Task: estimate the ωB97X-D3(BJ) result for gaseous TeEt2⁺ (doublet, cation of: diethyltellurium).
Answer: Te(center)–C(ligand) distance 2.113 angstrom and bond angle ∠(C–Te–C) 98 deg

Task: estimate the ωB97X-D3(BJ) result for gaseous Te(vinyl)2⁺ (doublet, cation of: divinyltellurium).
Answer: Te(center)–C(ligand) distance 2.044 angstrom and bond angle ∠(C–Te–C) 98 deg

Task: estimate the ωB97X-D3(BJ) result for gaseous Te(CF3)2 (name: bis(trifluoromethyl)tellurium).
Answer: Te(center)–C(ligand) distance 2.160 angstrom and bond angle ∠(C–Te–C) 93 deg

Q: What does PBE0-D3(BJ) give for gaseous TeEtCl?
A: The Te-C bond length (central atom to ligand) is 2.140 angstrom, the Te-Cl bond length (central atom to ligand) is 2.340 angstrom, the IAO atomic charge at the Te center is 0.43 e and the QTAIM charge on the central Te is 0.63 e.

Task: estimate the PBE0-D3(BJ) result for gaseous Te(vinyl)Cl.
Answer: Te-C bond length (central atom to ligand) 2.083 angstrom, Te-Cl bond length (central atom to ligand) 2.327 angstrom, IAO atomic charge at the Te center 0.51 e and QTAIM charge on the central Te 0.74 e

Q: What does PBE0-D3(BJ) give for gaseous TeMeBr?
A: The Te-C bond length (central atom to ligand) is 2.129 angstrom, the Te-Br bond length (central atom to ligand) is 2.489 angstrom, the IAO atomic charge at the Te center is 0.38 e and the QTAIM charge on the central Te is 0.56 e.

Task: estimate the ωB97X-D3(BJ) result for gaseous Te(iPr)F⁺ (doublet, cation of: fluoro(isopropyl)tellurium).
Answer: Te(center)–C(ligand) distance 2.117 angstrom, Te–F distance 1.856 angstrom and angle between the Te–C and Te–F bonds 94 deg

Task: estimate the ωB97X-D3(BJ) result for gaseous TeEtCl⁻ (doublet, anion of: chloro(ethyl)tellurium).
Answer: Te(center)–C(ligand) distance 2.139 angstrom, Te–Cl distance 2.914 angstrom and angle between the Te–C and Te–Cl bonds 80 deg

Task: estimate the ωB97X-D3(BJ) result for gaseous TeMe⁺ (triplet, cation of: methyltellurium).
Answer: Te–C distance 2.092 angstrom

Q: What does ωB97X-D3(BJ) give for gaseous Te(vinyl)2⁻ (doublet, anion of: divinyltellurium) (remark: the ion is at best metastable)?
A: The Te(center)–C(ligand) distance is 2.263 angstrom and the bond angle ∠(C–Te–C) is 138 deg.

Q: What does PBE0-D3(BJ) give for gaseous TeMe(NMe2)?
A: The Te-C bond length (central atom to ligand) is 2.145 angstrom, the Te-N bond length (central atom to ligand) is 2.018 angstrom, the IAO atomic charge at the Te center is 0.45 e and the QTAIM charge on the central Te is 0.67 e.

Task: estimate the PBE0-D3(BJ) result for gaseous TeMeCl.
Answer: Te-C bond length (central atom to ligand) 2.126 angstrom, Te-Cl bond length (central atom to ligand) 2.338 angstrom, IAO atomic charge at the Te center 0.45 e and QTAIM charge on the central Te 0.66 e

Q: What does ωB97X-D3(BJ) give for gaseous TeMe (name: methyltellurium)?
A: The Te–C distance is 2.128 angstrom.

Q: What does ωB97X-D3(BJ) give for gaseous TeMe(SMe)⁻ (doublet, anion of: (methanethiolato)(methyl)tellurium)?
A: The Te(center)–C(ligand) distance is 2.145 angstrom, the Te–S distance is 2.892 angstrom and the angle between the Te–C and Te–S bonds is 82 deg.

Task: estimate the ωB97X-D3(BJ) result for gaseous Te(CF3)Cl⁻ (doublet, anion of: chloro(trifluoromethyl)tellurium).
Answer: Te–C distance 2.203 angstrom, Te–Cl distance 2.732 angstrom and angle between the Te–C and Te–Cl bonds 141 deg